{"formula": "CsMgBeF5", "sg": "P1", "xc": "PBEsol", "remark": "without LO-TO splitting", "ω_max(Γ) [cm-1]": 921}